DFT results

1. a-HfO$_2$ functionalized with OH at 6.7 groups/nm², surface O atom (bonded to H and 3 Hf; donating an H bond to Cl; 2.5 Å below the adsorbate-free surface's top heavy atom) beside intact adsorbed SiMeCl3, coverage 0.84 × 10¹⁴ cm⁻²: HSE06 ΔSCF on r2SCAN+rVV10 geometries (remark: its lab check passed, but had no case like this; one small patch, and a learned potential made the glass; at best metastable, as a reacted form is lower; a bond of the surface opens) O 1s core-level binding energy (CLBE, from the surface's pre-adsorption vacuum level, aligned to one measured peak) 536.78 eV, O 1s CLS relative to the substrate component 2.44 eV
2. hydroxylated α-Al$_2$O$_3$(0001) (15.3 bridging OH/nm²), surface O atom (bonded to H and 2 Al, and to Ti of the adsorbate; donating 2 H bonds to O; 0.2 Å above the adsorbate-free surface's top heavy atom) beside intact adsorbed Ti(OMe)4, coverage 0.73 × 10¹⁴ cm⁻²: HSE06 ΔSCF on r2SCAN+rVV10 geometries (remark: its lab check passed, but had no case like this) O 1s core-level binding energy (CLBE, from the surface's pre-adsorption vacuum level, aligned to one measured peak) 535.85 eV, O 1s CLS relative to the substrate component 1.70 eV
3. (101) surface of α-cristobalite SiO$_2$ with a single-silanol density of 4.9 nm⁻², O atom (in C5H5MgO3; bonded to C and O; accepting an H bond from O; one of 2 alike) of the adsorbed product of the step O-Mg(C5H5)* + O3 → O-Mg(C5H5O3)* (earlier: MgCp2 binds at O-H and loses Cp as CpH), coverage 0.61 × 10¹⁴ cm⁻²: r2SCAN ΔSCF on r2SCAN+rVV10 geometries (remark: its lab check passed, but had no case like this; the product may have lower forms; less sure, as electrons probably drifted into a level that the hole pulls down) O 1s core-level binding energy (CLBE, from the surface's pre-adsorption vacuum level, aligned to one measured peak) 538.20 eV, O 1s CLS relative to the substrate component 0.23 eV, relaxation contribution to the O 1s chemical shift with respect to the substrate peak -0.91 eV
4. fluorinated wurtzite ZnO(10$\bar{1}$0) (F coverage 11.9 nm⁻²), surface O atom (bonded to 3 Zn; 2.7 Å below the adsorbate-free surface's top heavy atom) beside intact adsorbed SiMe3(NMe2), coverage 0.75 × 10¹⁴ cm⁻²: r2SCAN ΔSCF on r2SCAN+rVV10 geometries (remark: its lab check passed, but had no case like this; the surface is metastable, as it has a lower form; a bond of the surface opens) O 1s core-level binding energy (CLBE, from the surface's pre-adsorption vacuum level, aligned to one measured peak) 536.54 eV, O 1s CLS relative to the substrate component -0.63 eV, O 1s BE shift from the substrate line (initial-state part only) -0.87 eV, relaxation contribution to the O 1s chemical shift with respect to the substrate peak 0.24 eV
5. bixbyite In$_2$O$_3$ exposing an adsorbate-free (111) plane, surface O atom (bonded to H and 3 In; 0.1 Å above the adsorbate-free surface's top heavy atom) beside reacted H2O2 (split into HO2 (on In) and H (on O)), coverage 0.56 × 10¹⁴ cm⁻²: r2SCAN ΔSCF on r2SCAN+rVV10 geometries (remark: other products may be lower) O 1s core-level binding energy (CLBE, from the surface's pre-adsorption vacuum level, aligned to one measured peak) 537.15 eV, O 1s CLS relative to the substrate component 2.21 eV, O 1s BE shift from the substrate line (initial-state part only) 1.05 eV, relaxation contribution to the O 1s chemical shift with respect to the substrate peak 1.16 eV
6. hydroxylated monoclinic ZrO$_2$($\bar{1}$11) surface (4.5 bridging OH/nm²), surface O atom (bonded to 3 Zr, and to Hf of the adsorbate; 0.7 Å below the adsorbate-free surface's top heavy atom) beside intact adsorbed HfCp2Cl2, coverage 0.75 × 10¹⁴ cm⁻²: r2SCAN ΔSCF on r2SCAN+rVV10 geometries (remark: its lab check passed, but had no case like this; partly dissociated, with a bond stretched by over 18%; at best metastable, as a reacted form is lower; a bond of the surface opens) O 1s core-level binding energy (CLBE, from the surface's pre-adsorption vacuum level, aligned to one measured peak) 534.57 eV, O 1s CLS relative to the substrate component -0.09 eV, O 1s BE shift from the substrate line (initial-state part only) 0.05 eV, relaxation contribution to the O 1s chemical shift with respect to the substrate peak -0.14 eV